First-principles data

S on N's site next to interstitial F in wurtzite GaN (space group P63mc) (charge 0, Cs symmetry, local vibrational mode: the 3rd highest of 7, mostly of atoms other than the defect's F, in a phonon gap) was studied in PBEsol at r2SCAN's lattice (remark: its lab check passed, but had no case like this), where its harmonic vibrational frequency equals 506 cm^-1. The band of the antisymmetric C-H stretch of CH3 bonded to C (4 modes per cell) at the reacting site after the step Ru(dmbd)(CO)3 → Ru(dmbd)(CO)2* + CO (dmbd = 2,3-dimethylbutadiene) on β-Si3N4(0001) with 6.0 NH2/nm² and 6.0 NH/nm² (cell covering 1.5 square nanometres) was studied in GGA-PBEsol (remark: such values missed their lab check in r2SCAN+rVV10; the product may have lower forms), where its intensity-weighted mean harmonic frequency equals 3022 cm^-1. Within RPBE at r2SCAN's lattice, the complex formed by a Ca-for-Y substitution and a Si-for-Y substitution in C-type Y2O3 (charge +1, C1 symmetry, local vibrational mode: the 3rd highest of 4, mainly a stretch of O-Si) (remark: its lab check passed, but had no case like this) is found to have a harmonic vibrational frequency of 751 cm^-1. Within r²SCAN, the complex formed by an Al-for-La substitution and H at an interstitial site in hexagonal La2O3 (charge -1, Cs symmetry, local vibrational mode: the 3rd highest of 7) is found to have a harmonic vibrational frequency of 803 cm^-1, an ω_harm (70-site cell, 1 k-point) of 801 cm^-1 and a harmonic wavenumber after ¹⁶O → ¹⁸O isotopic substitution of one oxygen atom 1.78 Å from the defect's aluminum of 800 cm^-1. Within r²SCAN, the complex formed by a N-for-S substitution and a Re-for-Mo substitution in molybdenite (MoS2) (space group P63/mmc, hexagonal) (2H polytype, at the measured lattice, charge 0, Cs symmetry, local vibrational mode: the 2nd highest of 4) is found to have a harmonic vibrational frequency of 561 cm^-1 and a localised-mode wavenumber in the harmonic approximation for ¹⁵N rather than ¹⁴N on the defect's N site of 544 cm^-1. Within RPBE at r2SCAN's lattice, a Li-for-In substitution in c-In2O3 (charge 0, C2 symmetry, local vibrational mode: the 3rd highest of 3, in a phonon gap) (remark: its lab check passed, but had no case like this; may lie within the host's longitudinal optical band) is found to have an ω_harm (80-site cell, 1 k-point) of 271 cm^-1. Within rev-vdW-DF2, the band of the rock of CH3 bonded to three Mo (the higher in wavenumber of 2 such; one mode per cell) at the reacting site after the step AlMe2(OiPr) → AlMe(OiPr)* + Me* on pristine Mo(110) slab (cell covering 1.1 square nanometres) (remark: such values missed their lab check in r2SCAN+rVV10; the product may have lower forms) is found to have a harmonic frequency of 583 cm^-1. The complex formed by an O-for-As substitution and a vacant Al site in AlAs (charge 0, C3v symmetry, local vibrational mode: the 2nd highest of 5) was studied in HSE06 at r2SCAN's lattice (remark: the ground state's spin is unsure; may lie within the host's longitudinal optical band), where its ω_harm (64-site cell, 1 k-point) equals 418 cm^-1. Within rev-vdW-DF2, the band of the antisymmetric Ge-H stretch of GeH3 bonded to Ge (4 modes per cell) at the reacting site after the step Ge2H6(g) → GeH3* + GeH3* (at the two atoms of one dimer (bare Ge and bare Ge)) on Ge(001)-2×1 with all other surface sites capped by H (cell covering 2.6 square nanometres) (remark: the product may have lower forms) is found to have an intensity-weighted mean harmonic frequency of 2064 cm^-1. The band of the symmetric Mo-Cl stretch of Cl bonded to Mo (one mode per cell) at the reacting site before the step O-MoCl4* + H2S → O-MoCl3(SH)* + HCl (earlier: MoCl5 binds at O-H and loses Cl as HCl) on α-cristobalite SiO2(101) with 4.9 single silanols per nm² (1.6 nm² cell) was studied in rev-vdW-DF2 (remark: such values missed their lab check in r2SCAN+rVV10), where its harmonic frequency equals 392 cm^-1. Within rev-vdW-DF2, the band of the umbrella of CH3 bonded to Si (3 modes per cell) at the reacting site after the step SiHMe3 → SiMe3* + H* on bare Ir(111) (1.0 nm² cell) (remark: such values missed their lab check in r2SCAN+rVV10; the product may have lower forms) is found to have an intensity-weighted mean harmonic frequency of 1227 cm^-1. Within rev-vdW-DF2, the band of the symmetric Rh-O stretch of O bonded to C and three Rh (mixed with the skeletal bend at Rh bonded to O and 9 Rh; one mode per cell) at the reacting site before the step OMe* + H* → MeOH (earlier: MeOH dissociates at a bond to H) on pristine Rh(111) slab (cell covering 1.0 square nanometres) (remark: such values missed their lab check in r2SCAN+rVV10) is found to have a harmonic frequency of 317 cm^-1.